Calculated properties

| Crystal | Space group | System | Theory | Remark | Result | observed |
|---|---|---|---|---|---|---|
| Sc<sub>4</sub>SnC<sub>2</sub>Se(11-20) surface | P-6m2 | 3.4-Å-thick slab | r²SCAN | - | surface energy 1.18 J/m² | - |
| Cd<sub>3</sub>HgZn<sub>3</sub>S<sub>7</sub> | R3m | neutral Cd vacancy (site 2 of 3), 42 atoms/cell | r2SCAN+D3(BJ) | doubtful: the moment doesn't fit the electron count, so bands are partly filled on this k-mesh | M<sub>tot</sub> per cell 1 Bohr magnetons; maximum local spin moment 0.231 Bohr magnetons | - |
| Zr<sub>3</sub>ZnN(110) surface | Cmcm | 9.5-Å-thick slab | HSEsol | doubtful: it includes the strain energy of another functional's geometry | surface energy 2.32 J/m² | - |
| InGa7Al2As2Sb8 | Pm | - | PET-OMat-S+D3(BJ) (machine-learned potential) | - | average volume per atom 28.3 Å3/atom | - |
| MgCu<sub>2</sub>SnSe<sub>4</sub> | Pmn2<sub>1</sub> | - | PET-OMat-S (machine-learned potential) | - | average volume per atom 24.7 Å3/atom | - |
| KIrTe2 | C2/m | - | GGA-PBEsol | - | calculated bandgap energy 0.76 eV | - |
| Ba<sub>2</sub>Pd<sub>6</sub>BSb | C2/m | - | HSE | doubtful: the average over energy may be far from the value at the Fermi level itself, and can even change the other way | N(E) within ~0.4 eV of E<sub>F</sub> 0.392 states/eV per atom | - |
| zinc blende AlAs | - | - | AM05 | - | calculated max. energy gap near E<sub>F</sub> 1.401 eV; calculated E<sub>gap</sub> (HOMO-LUMO) 1.401 eV | band gap = 2.15 eV (zincblende, 300 K, indirect) |
| Al6C3N2 | R-3m | S substituting for C (6-fold site), 1 in 12 | mBEEF | doubtful | M<sub>tot</sub> per cell 0.446 Bohr magnetons; maximum local spin moment 0.013 Bohr magnetons | - |
| La3SeO3 | R-3 | - | SevenNet-l3i5 (machine-learned potential) | - | elastic tensor component C<sub>44</sub> 36.65 GPa; isotropic Poisson ratio (VRH) 0.299 | - |
| Ta<sub>7</sub>Mo(11-20) surface | R-3m | 11.5-Å-thick slab | rev-vdW-DF2 | - | calculated bandgap energy 0.00 eV | - |
| MoRu<sub>2</sub>Si | P4/mmm | neutral Mo-on-Si antisite defect, 32 atoms/cell | r²SCAN | - | N(E) within ~0.4 eV of E<sub>F</sub> 0.540 states/eV per atom | - |
| Cd<sub>3</sub>Mg<sub>3</sub>Se<sub>5</sub>Te | Cm | - | r²SCAN | - | average volume per atom 28.6 Å3/atom | - |
| Ti<sub>4</sub>RuPd(110) surface | P4/mmm | 6.5-Å-thick slab | r²SCAN | - | average nearest-neighbor distance ⟨d<sub>NN</sub>⟩ 2.612 Å; vertical distance between the film's topmost and bottommost nuclei 4.261 Å; shortest nearest-neighbor distance 2.561 Å | - |
| ordered Sn<sub>0.5</sub>Ge<sub>0.5</sub>Se<sub>0.125</sub>S<sub>0.125</sub>Te<sub>0.75</sub> | Cm | - | rev-vdW-DF2 | - | average volume per atom 28.5 Å3/atom | - |
| ordered In<sub>1.5</sub>Al<sub>0.5</sub>O<sub>3</sub> | R-3 | Cd-on-Al substitution (site 1 of 2), substituted fraction x = 1/4 | LDA+U | - | M<sub>tot</sub> per cell 0.999 Bohr magnetons; maximum local spin moment 0.106 Bohr magnetons | - |
| Y4FeGe8 | Pmm2 | neutral Ge vacancy (site 4 of 8), 26-atom cell, from the pure elements | GGA-PBEsol | - | E<sub>form</sub> 1.88 eV | - |
| Sc<sub>3</sub>Ru<sub>2</sub>PdIn<sub>3</sub>(10-10) surface | P-62m | 13.2-Å-thick slab | MS-PBEl | - | calculated bandgap energy 0.00 eV | - |
| Pt<sub>2</sub>Au<sub>3</sub>(10-11) surface | R-3m | 9.8-Å-thick slab | HSE | - | calculated bandgap energy 0.00 eV | - |
| AuZn4Ga | P4/mmm | (110) surface, 4.8 Å film | HISS | doubtful | work function 4.53 eV | - |
| CaZn<sub>2</sub>AlSi | I-4m2 | neutral Ca vacancy, 25-atom simulation cell, with respect to the elemental phases | AM05 | doubtful: it includes the strain energy of another functional's geometry | E<sub>form</sub> 2.90 eV | - |
| YHfZn<sub>6</sub> | P-6m2 | - | r2SCAN-L | - | N(E) within ~0.4 eV of E<sub>F</sub> 0.425 states/eV per atom | - |
| La<sub>2</sub>Pt<sub>3</sub>NiIn<sub>2</sub> | P3m1 | - | HISS | - | calculated bandgap energy 0.00 eV | - |
| La5Ga2Sn | I4/mcm | neutral La-on-Ga antisite, 32-atom cell | r²SCAN | - | avg. 1NN radial relaxation around the defect (+ outward, − inward) -0.140 Å; maximum host-atom displacement 0.318 Å | - |